With r2SCAN+rVV10, we obtain for amorphous Zn<sub>0.53</sub>Ga<sub>0.39</sub>Sn<sub>0.08</sub>O<sub>1.275</sub> (remark: a learned potential made the glass) a harmonic heat capacity (100 K) of 0.215 J/(g K), a harmonic heat capacity (150 K) of 0.311 J/(g K), a harmonic heat capacity (200 K) of 0.384 J/(g K), a harmonic heat capacity (250 K) of 0.439 J/(g K), a harmonic heat capacity (300 K) of 0.478 J/(g K) and a harmonic heat capacity (400 K) of 0.529 J/(g K).

With r2SCAN+rVV10, we obtain for amorphous Ge<sub>25</sub>S<sub>29</sub>Se<sub>46</sub> (remark: a learned potential made the glass; its conductivities tend to be high) a Cahill-Pohl minimum thermal conductivity at 300 K of 0.26 W/(m K), a Cahill-Pohl minimum thermal conductivity at high temperature of 0.27 W/(m K), a longitudinal speed of sound of 2.16 km/s and a transverse speed of sound of 1.23 km/s.